DD-PBE0 on HSE06 geometries predicts that N on O's site next to N on O's site in HfO2 in Pca21 (charge -1, spin 1/2, on the O site with 3 Hf at a mean 2.10 Å and the O site with 4 Hf at a mean 2.18 Å, about C1 symmetry, nucleus: O with 3 Hf at 2.05 to 2.13 Å, 2.81 Å from the atom with the most spin) (remark: this charge is never the stable one; the electron may be partly the host's own) has an isotropic ¹⁷O hyperfine coupling a of -9.07 MHz, an axial ¹⁷O hyperfine coupling b (A∥ = a + 2b) of -4.11 MHz, a quadrupole coupling eQVzz/h of ¹⁷O of 1.90 MHz and a net spin on the atom (in its Voronoi cell) of 0.023 electrons.
r²SCAN predicts that an O atom (bonded to 3 In; 3.61 Å from the defect) at an O vacancy with one H 4.4 Å away (charge +1; as H on metal; the missing O was bonded to 1 In and 2 Ga; the metals nearest to the vacant site are Ga at 2.1 Å, Ga at 2.5 Å, In at 2.7 Å, In at 3.1 Å and Ga at 3.2 Å) in amorphous In-Ga mixed oxide with a molar In-to-Ga ratio of 2:1 (remark: not checked against measurements; a learned potential made the glass; without the cell's charged background, about 0.2 eV higher per unit of positive charge; with the core hole its sign may differ) has an initial-state O 1s binding-energy shift (relative to its element's mean in the defect-free film) of -0.45 eV and an initial-state O 1s binding-energy shift (relative to the same atom without the defect) of -0.03 eV.
G0W0@ωB97X-D3(BJ)//ωB97X-D3(BJ) gives gaseous LaEtCl2 (name: dichloro(ethyl)lanthanum) (remark: not checked against measurements) a binding energy of occupied level 7 (counted from the highest, with levels of like energy grouped) of 15.2 eV, a binding energy of occupied level 8 (counted from the highest, with levels of like energy grouped) of 16.0 eV, a binding energy of occupied level 9 (counted from the highest, with levels of like energy grouped) of 20.2 eV, a binding energy of occupied level 10 (counted from the highest, with levels of like energy grouped) of 22.7 eV, a binding energy of occupied level 11 (counted from the highest, with levels of like energy grouped) of 23.4 eV and a binding energy of occupied level 12 (counted from the highest, with levels of like energy grouped) of 24.1 eV.
HISS predicts that an O vacancy near the interface of amorphous La2O3 on amorphous SiO2 (5.8 Å into the amorphous La2O3 from interface 2, at a site bonded to 3 La) (remark: one site in one model; shallow levels aren't counted; a lower structure may be missing) has a stable charge with the Fermi level at the VBM of amorphous La2O3 of 2 e and a stable charge with the Fermi level at the CBM of amorphous La2O3 of 0.00 e.
r²SCAN predicts that nitrogen diffusion along the CSL heterointerface of Mo(110) and Ti-terminated TiN(111) (14:13 coincidence cell, rotation angle 0.8°, TiN strained by 0.2% and -2.7%) (remark: this method missed its lab check; an idealized interface) has an energy of the substitutional N above the most stable state of N there of 2.74 eV and an energy of the interstitial N above the most stable state of N there of 0.00 eV.
r²SCAN predicts that C on Ga's site with added H near the interface of Si3N4 on the polar faces of GaN (3.7 Å from the Si3N4/Ga-face GaN(0001) interface (interface 1), on the GaN side) (remark: one site in one model; the passivant doesn't stay bonded at the defect; not checked against measurements) has a binding energy (positive if bound) relative to interstitial H 4.9 Å into the GaN (Fermi level at the VBM of GaN) of 1.10 eV and a binding energy (positive if bound) relative to interstitial H 4.9 Å into the GaN (Fermi level at mid-gap of GaN) of 1.41 eV.
LC-ωPBE predicts that a C dangling bond (backed by three Si) near the interface of SiO2 on the polar faces of 4H-SiC (0.8 Å into the 4H-SiC from interface 2, the C face, (000-1), of 4H-SiC against SiO2, total charge 0, reaction: C• + H2S → C-SH + H) (remark: one path at one site in one model; the bonds that change differ from those named; not checked against measurements) has an energy of the initial state relative to the neutral dangling bond alone and H2S in the gas of 0.48 eV and an energy of the transition state relative to the neutral dangling bond alone and H2S in the gas of 2.75 eV.
r²SCAN predicts that an O atom (bonded to 1 In and 2 Ga; 2.82 Å from the defect) at an O vacancy (charge +2; the missing O was bonded to 1 In and 2 Ga; nearest metals Ga at 2.5 Å, In at 2.7 Å, In at 3.4 Å, Ga at 3.6 Å and Ga at 3.7 Å) in amorphous In-Ga mixed oxide with a molar In-to-Ga ratio of 1:5 (remark: not checked against measurements; a learned potential made the glass; includes a lasting rearrangement of the glass; without the cell's charged background, about 0.2 eV higher per unit of positive charge; with the core hole its sign may differ) has an initial-state O 1s binding-energy shift (relative to its element's mean in the defect-free film) of -0.06 eV and an initial-state O 1s binding-energy shift (relative to the same atom without the defect) of -0.31 eV.
RPBE ΔSCF on r²SCAN+rVV10 geometries predicts that a C atom (bonded to 2 H, N and C; one of 6 alike) of intact adsorbed Ta(NtBu)(NEt2)3 on uncovered (110) face of molybdenum (at a coverage of 0.65/nm²) (remark: its lab check passed, but had no case like this) has a core-level C 1s binding energy (from the Fermi level, calibrated to one measured line) of 285.43 eV.
r²SCAN predicts that palladium replacing magnesium (Pd(Mg)) in Al2MgO4 spinel in Fd-3m has a Bader charge of the Pd atom (defect charge +3) of 1.45 e, a Bader charge of the Pd atom (defect charge +2) of 1.37 e, a Bader charge of the Pd atom (defect charge +1) of 1.26 e, a Bader charge of the Pd atom (defect charge 0) of 1.00 e, a Bader charge of the Pd atom (defect charge -1) of 0.52 e and a Bader charge of the Pd atom (defect charge -2) of -0.18 e.
a mean-field microkinetic model on rev-vdW-DF2 (worse than guessing on published processes) gives thermal atomic layer deposition of Cu on Cu(111) using [Cu(Me-amd)]2 followed by Si2H6 (doses: 10 Pa for 2 s then 100 Pa for 10 s, with 5 s purges, Me-amd: N,N'-dimethylacetamidinate) (remark: this model missed its lab check; the precursor already loosens a ligand as it lands; the model has no sink for the precursor's carbon, so any that stays limits growth; unlimited, CVD-like growth from an endless supply of gas, with solid Si favoured) a net Cu growth per cycle (200 °C) of 160 atoms/nm².
r²SCAN+rVV10//rev-vdW-DF2 gives the reaction CH3OH* → CH2OH* + H* on Ru(0001) precovered with 5.9 CH3 per nm² (1.02 nm² cell) (remark: the same calculation in rev-vdW-DF2 missed its lab check on clean surfaces' barriers) an activation barrier from the adsorbed reactant of 0.70 eV, a reverse activation barrier from the separately adsorbed products of 0.99 eV and an energy of the transition state less that on the clean surface, both relative to the gas of 0.40 eV.
r²SCAN-D4//ωB97X-D3(BJ) predicts that the gas-phase silylation Co(tmeda)Cl2 + SiH2Cl2 → Co(SiHCl2)(tmeda)Cl + HCl (tmeda: tetramethylethylenediamine) (remark: not checked against measurements) has an activation enthalpy at 298 K (from separated reactants, quartet path) of 111.0 kJ/mol.
r²SCAN+rVV10 gives the reaction Si-O + HF → Si-F + H-O of one molecule with one Si-O bond in amorphous CaMgSi2O6 (at one 1.6 Å bond picked as typical, with the attacked Si bonded to 4 O, and the leaving O to 1 Si, 1 Mg and 1 Ca at angles of 118° and 144° to the bond) (remark: a learned potential made the glass; other bonds change too; the molecule splits at another bond first) a zero-point correction to the reaction energy (from the free gas and the empty glass) of 0.12 eV.
ωB97M-V//ωB97X-D3(BJ) predicts that the gas-phase protolysis Nb(N(CH3)2)5 + H2O2 → Nb(N(CH3)2)4(OOH) + HN(CH3)2 (remark: this method missed its lab check on transition metals' reaction enthalpies) has a reaction enthalpy at 298 K of -72.6 kJ/mol, a Gibbs energy of reaction at 100 °C and 1 bar of -80.1 kJ/mol, a Gibbs energy of reaction at 200 °C and 1 bar of -81.6 kJ/mol, a Gibbs energy of reaction at 300 °C and 1 bar of -83.0 kJ/mol and a Gibbs energy of reaction at 400 °C and 1 bar of -84.3 kJ/mol.
r²SCAN with semicore states predicts that an O atom (bonded to 1 In, 1 Ga and 1 Zn at 1.80 to 2.12 Å) in amorphous In-Ga-Zn oxide (In:Ga:Zn = 1:4:1) (defect-free, quenched sample 3) (remark: such values missed their lab check; a learned potential made the glass) has a quadrupole coupling C_Q of ¹⁷O of 5.45 MHz.
r²SCAN on r²SCAN+rVV10 geometries predicts that an F atom (in F5Mo; bonded to Mo; F-Mo 1.86 Å) of reacted MoF6 (split into F5Mo (on O and Y) and F (on Y)) on Y2O3(111) (bixbyite, clean surface) (at a coverage of 0.52/nm²) (remark: other products may be lower) has a Bader charge of F (ground state) of -0.58 e.
ωB97X-D3(BJ) predicts that the gas-phase reaction Sn(CH3)3(NH2) + NH3 → Sn(CH3)2(NH2)2 + CH4 has a reaction entropy at 298 K and 1 bar of -15.3 J/(mol K) and a zero-point contribution to the reaction enthalpy of -0.8 kJ/mol.
DD-PBE0 on HSE06 geometries gives C on O's site next to Ge on Zr's site in monoclinic ZrO2 in P21/c (charge +1, spin 1/2, on the O site with 4 Zr at a mean 2.21 Å, about C1 symmetry, nucleus: Zr with 7 O at 2.01 to 2.43 Å, 3.39 Å from the atom with the most spin) (remark: this charge is never the stable one; the isotropic part lacks core polarization) an axial ⁹¹Zr hyperfine coupling b (A∥ = a + 2b) of -1.75 MHz.
rev-vdW-DF2 gives an ordered monolayer of the amine C6H7N (R-NH2 → RNH2*, R = phenyl) on clean Pd(111) single-crystal surface (4.36 molecules per square nanometre, with 2 in the computational cell) (remark: not checked against measurements; r2SCAN+rVV10's magnetism here may be an artefact) a work function of the uncoated surface of 5.56 eV.
rev-vdW-DF2 on r²SCAN+rVV10 geometries gives the reaction Si-O + H2 → Si-H + H-O of one molecule with one Si-O bond in Si44O66 model of amorphous SiOₓ with x = 1.5 (attack on Si bonded to 2 O and 2 Si, at one 1.66 Å bond chosen for a low-energy TS, the leaving O linking 2 Si at 147°) (remark: not checked against measurements; the glass is a bond-switching model) an energy of the molecule beside the bond before it reacts (relative to the free gas and the empty glass) of -0.14 eV.
r²SCAN predicts that chlorine replacing carbon complexed with arsenic replacing silicon (Cl(C)–As(Si)) in 4H-SiC (hk pair with h on the Si sublattice and k on the C sublattice, net magnetic moment 1 μB when the charge is +3 and 0 μB when it is +2) (remark: the pair isn't bound at some charges; such values missed their lab check) has an emission width at 0 K (electron capture at charge +3) of 0.32 eV.
binary-encounter-Bethe (BEB) theory on G0W0 levels//ωB97X-D3(BJ) predicts that gaseous Ru(CO)3(NCMe) (name: (acetonitrile)tricarbonylruthenium) (remark: not checked against measurements) has a total electron-impact ionization cross section at 8 eV of 0.273 Å², a total electron-impact ionization cross section at 10 eV of 1.44 Å², a total electron-impact ionization cross section at 12 eV of 2.63 Å², a total electron-impact ionization cross section at 15 eV of 4.34 Å², a total electron-impact ionization cross section at 20 eV of 8.79 Å² and a total electron-impact ionization cross section at 30 eV of 15.6 Å².
r²SCAN with HSE06 band edges + a polaron self-interaction correction gives Ce on Ge's site in quartz-type GeO2 (remark: less sure for a partly filled d or f shell; the host's gap may be too narrow; not checked against measurements) a transition level above valence band (+1/0) of 1.54 eV and a transition level below conduction band (+1/0) of 3.95 eV.